compound	space group	method	formation energy [eV per atom]
Mo<sub>3</sub>Te<sub>2</sub>SSe<sub>3</sub>	Cm, no. 8	LDA	-0.6
Mg<sub>2</sub>HfO<sub>4</sub>	C2/m, no. 12	SCAN	-3.4
In<sub>3</sub>AlAs<sub>3</sub>Sb	R3m, no. 160	r2SCAN	-0.3
Ti<sub>5</sub>Co	P4/mmm, no. 123	r2SCAN	-0.1
Zr<sub>3</sub>Pd<sub>4</sub>Bi<sub>4</sub>	I-42m, no. 121	r2SCAN+SOC	-0.6
ScZr4Sn	Cmmm	PBEsol	-0.3
Mg2SeTe	R-3m	WC	-1.1
Au<sub>4</sub>CuIn	C2/m, no. 12	LDA	-0.1